DFT results

Within DD-PBE0 on HSE06 geometries, N on As's site next to Sn on Ga's site in zinc-blende GaAs in F-43m (charge 0, spin 1/2, about C3v symmetry, nucleus: As with 4 Ga at 2.46 Å, 8.27 Å from the atom with the most spin, mean of 3 alike) (remark: a mean over unlike nuclei or directions) is found to have a quadrupole coupling constant e²qQ/h of ⁷⁵As of 4.17 MHz and a spin density integrated over the atom's Voronoi cell of 0.017 electrons.